Calculated properties

Ge1 Pt1 Sn2 Sr1 (space group I4mm) / PET-OMat-S (machine-learned potential) / modulus of rigidity (Hill average) 19.35 GPa / VRH Young's modulus 52.27 GPa / elastic stiffness constant C11 80.27 GPa / elastic stiffness constant C12 39.30 GPa / elastic stiffness constant C13 51.73 GPa / elastic stiffness constant C33 80.30 GPa
B1 Br1 Cl1 I1 (space group P2_1/m), +1% (010) biaxial strain, out-of-plane dimension fixed / PBE0 / calculated smallest valence-to-conduction band gap at the same k-point 5.448 eV
ZrB (zirconium monoboride) (space group Pnma) / GGA-PBEsol / average DOS within approximately ±0.2 eV of the Fermi level 0.653 states/eV per atom / modulus of rigidity (Hill average) 140.1 GPa / VRH Young's modulus 333.3 GPa / νH 0.189 / isotropic aggregate VP 7.551 km/s / vt (polycrystal) 4.675 km/s
2H-WTe2 (space group P63/mmc), +1.5% uniaxial strain along [11-20] / r2SCAN+rVV10 / reflectivity at 589 nm 42.97 % / refractive index at 589 nm 4.484 / k (589 nm) 1.172 / refractive index at 193 nm 1.417 / k (193 nm) 2.078
C11b Ti2Pd, [100], [001] shear strain component = +0.75% / LDA / average DOS within approximately ±0.2 eV of the Fermi level 0.665 states/eV per atom / mean magnitude of the group velocity on the Fermi surface 4.001 10⁵ m/s
LaBiFe2O6 (space group Pmn21) / MACE-MPA-0 (machine-learned potential) / compression modulus 152 GPa
C10Br8 (space group P21/c) / r2SCAN+D3(BJ) / hole conductivity effective mass (directional harmonic mean) 1.782 m₀
Fe1 In1 Ir2 (space group P4/mmm), P4/mmm-ordered, unlike-pair fraction 67% / GGA-PBEsol / average DOS within approximately ±0.4 eV of the Fermi level 0.764 states/eV per atom / DOS spin polarization near EF -43.51 % / largest atomic spin magnetic moment 3.135 μB / energy relative to the ordered Fm-3m structure 29.99 meV atom⁻¹
double perovskite LiLa2TaO6, under 3 GPa pressure / r²SCAN / cell volume per atom 12.6 Å^3/atom
Ag3 La4 Rh1 (space group Pmm2), (100)-plane biaxial strain: -2.25% / optB86b-vdW / average DOS within approximately ±0.2 eV of the Fermi level 0.971 states/eV per atom
Al3 Co1 Ni2 (space group P4/mmm), in the Pt2CoAl3 lattice / LDA / average DOS within approximately ±0.2 eV of the Fermi level 0.486 states/eV per atom
TiNi3Au2 (space group Cmmm) / r²SCAN / cell volume per atom 13.5 Å^3/atom
Ba2PtCu (space group Amm2) / HSE / E_f -0.47 eV per atom
In2 S3 Se3 Zr2 (space group Pm), (001)-plane biaxial strain: +2% / HSE / cell volume per atom 25.4 Å^3/atom
Ge1 Hf2 (space group I4/mcm), +3% strain along [110], no Poisson relaxation / HSE / average DOS within approximately ±0.2 eV of the Fermi level 0.333 states/eV per atom / σ_uniaxial (tensile > 0) 7.097 GPa
Co1 Ni1 (space group Pm-3m) / r2SCAN+SOC / total magnetic moment per atom 1.28 Bohr magnetons per atom [experiment: Co0.5Ni0.5 (alloy, Fm-3m): saturation moment per atom = 1.14 μB]
C3H5N3O8 (space group Cmc2_1), under 4 GPa pressure / HISS (remark: doubtful) / hole conductivity effective mass (directional harmonic mean) 3.979 m₀
Cd3 Pb2 Se6 Sn1 (space group P3m1) / GGA-PBEsol / compression modulus 62 GPa
La4Ni3PtO10 (space group P-1) / r²SCAN / cell volume per atom 13.0 Å^3/atom
Ga2 Mg1 O6 Sn1 (space group R3) / r²SCAN / electron effective mass m* 0.27 m₀
Ag3 Al2 La1 (space group P6/mmm) / HSE / calculated Eg 0.00 eV
Al5 Cu1 Fe1 La1 (space group Imm2), [001], [010] shear strain component = +4.5% / r²SCAN / mean NN distance 2.483 angstrom / minimum first-shell distance around La 3.225 angstrom / longest center-to-vertex distance in the La coordination polyhedron 3.656 angstrom
Ba1 Cd5 Mg5 Sr1 (space group Pmmm) / PET-OMat-S (machine-learned potential) (remark: without LO-TO splitting) / highest-frequency Γ mode without LO–TO splitting 262 1/cm
Ba2 Bi1 Cu2 F2 Sb1 (space group P4mm) / r²SCAN / D_calc 6.868 g/cm3 / mean NN distance 2.640 angstrom / a 4.509 angstrom / mean Bi-site bond distance (CN = 4) 2.687 angstrom
Co2 Ir1 Ru3 Ti2 (space group Pmm2) / GGA-PBEsol / E_f -0.31 eV per atom
C5 Mo1 Si3 W1 (space group R3m) / PBEsol+DMFT / largest persistent d-electron local moment in the paramagnet 0.137 μB / largest unscreened (instantaneous) d-shell local moment 1.738 μB / quasi-particle mass in units of the bare band mass 1.053
SnGeSe4, sheet / vdW-DF-cx / EA 5.63 eV
Cu1 O4 Zn3 (space group P-43m) / LDA / calculated Eg 0.00 eV
C7H7NO2Te4 (space group P2_1/c) / r2SCAN+D3(BJ) (remark: doubtful) / electron effective mass m* 3.30 m₀
S2 Se2 Sn5 Te1 (space group R3m), (10-10)-plane biaxial strain: -0.8% / GW (G0W0@r2SCAN) (remark: doubtful: the cells may differ in a second way, such as a distortion that only some of them made, so their differences needn't come from the stated change) / calculated Eg 0.21 eV
Au7 Cu1 (space group I4/mmm) / LDA (remark: doubtful: it includes the strain energy of another functional's geometry) / E_f 0.01 eV per atom
P (phosphorus) (space group Pa-3) / HSE06+D3(BJ) / calculated Eg 2.43 eV [experiment: P (black phosphorus): band gap = 0.3 eV (layered)]